Computed values

Within r²SCAN, a Si dangling bond (backed by three Si, a model of the Pb1 centre) with added O near the interface of Si4O5N2 on Si(001) (1.1 Å into the Si from interface 2) (remark: one site in one model; shallow levels aren't counted; a lower structure may be missing; the passivant also bonds to other atoms) is found to have a stable charge state throughout the Si band gap of -1 e.
Within HSE06, a Si dangling bond (backed by two N and one O) near the interface of Si2N2O on Si(001) (3.4 Å into the amorphous Si2N2O from interface 2) (remark: one site in one model; shallow levels aren't counted) is found to have a stable charge state throughout the Si band gap of 1 e.
Within r²SCAN, interstitial H near the interface of Si3N4 on Si(111) (3.3 Å into the amorphous Si3N4 from interface 1, bonded to 1 N at charge +1, bonded to 1 Si at charge -1) (remark: one site in one model; shallow levels aren't counted) is found to have a stable charge state throughout the Si band gap of 1 e.
A Si dangling bond (backed by three Si, a model of the Pb1 centre) with added F near the interface of SiO2 on (001) silicon (model 3) (1.1 Å into the Si from interface 1) was studied in HSE06 (remark: one site in one model; shallow levels aren't counted; a lower structure may be missing), where its stable charge state throughout the Si band gap equals 0.00 e.
a Si dangling bond (backed by two Si and one O) with added F near the interface of La-doped HfO2/SiO2 on Si(001) (0.5 Å into the Si from interface 1, the upper (001) face of Si against SiO2) was studied in HISS (remark: one site in one model; shallow levels aren't counted; a lower structure may be missing), where its stable charge state throughout the Si band gap equals 0.00 e.
vacant O site near the junction of HfO2 with the (001) surface of Si (5.2 Å into the amorphous HfO2 from interface 2, the lower (001) face of Si against HfO2, at a site bonded to 3 Hf) was studied in HISS (remark: one site in one model; shallow levels aren't counted; the defect moves or rebonds away from this site; a nearby site is lower; a lower structure may be missing), where its stable charge state throughout the Si band gap equals 2 e.